First-principles data

crystal & space group & functional & result \\
\hline
Ni7GeSi2 & I4/mmm & DFT-r2SCAN & avg. Bader vol. (Ni) 11.8 Å3; avg. Bader vol. (Ge) 12.9 Å3; avg. Bader vol. (Si) 10.6 Å3 \\
SrLa3Co & Cmmm & DFT-r2SCAN & avg. Bader vol. (Sr) 31.2 Å3; avg. Bader vol. (La) 41.5 Å3; avg. Bader vol. (Co) 28.1 Å3 \\
Ni4PdAlAs & P4/mmm & DFT-r2SCAN & avg. Bader vol. (Ni) 12.4 Å3; avg. Bader vol. (Pd) 17.5 Å3; avg. Bader vol. (Al) 6.0 Å3; avg. Bader vol. (As) 14.7 Å3 \\
Cu3Ge & I4/mmm & DFT-r2SCAN & avg. Bader vol. (Cu) 11.5 Å3; avg. Bader vol. (Ge) 14.9 Å3 \\